crystal & space group & case & method & average DOS within approximately ±0.4 eV of the Fermi level [states/eV per atom] \\
\hline
TiNbWRu intermetallic & Pmmm, #47 & - & GGA-PBEsol & 0.601 \\
ZrTa2Pt2Se10 & P3m1 & Bi substituting for Pt (site 2 of 2), 1 in 6 & SOGGA11 & 0.336 \\
WMn2 intermetallic & P6_3/mmc, #194 & Co replacing Mn (site 1 of 2), with 12.5% cobalt & HSE12 & 0.537 \\
D022 niobium trialuminide & - & Be replacing Al (site 1 of 2), with 3.7% beryllium & HSE & 0.170 \\
ScTaPd6 & P4/mmm & - & MS1 & 0.429 \\
Hf4NbC2N3 & Cm, #8 & Si replacing C (site 1 of 2), on 1 of 6 sublattice sites & r2SCAN+SOC & 0.275 \\
barium osmium antimonide BaOs4Sb12 & Im-3, #204 & - & GGA-PBEsol & 0.722 \\
SrMg2In9 intermetallic & P4/mmm, #123 & neutral vacant In site (site 1 of 4), 24-atom simulation cell & vdW-DF3-opt1 & 0.461 \\
Sc5AsSe4 & Immm & neutral Se-on-Sc antisite (site 2 of 3), 30-atom cell & BEEF-vdW & 0.444 \\
TiCoNi2Al4 intermetallic & P4/mmm, #123 & Nb replacing Ti, on 1 of 4 sublattice sites & r²SCAN & 0.526 \\
TiNb2Si2 & P4/mbm & - & GGA-PBEsol & 0.381 \\
LaNiP & P63/mmc & O substituting for P, 1 in 12 & r2SCAN+rVV10 & 0.472 \\